Simulation summary

Hf$_{3}$Al$_{4}$C$_{6}$ in R$\bar{3}$m, no. 166 was studied in r²SCAN, where its average Bader charge of Hf equals 2.09 e, its average Bader charge of Al equals 2.37 e and its average Bader charge of C equals -2.63 e.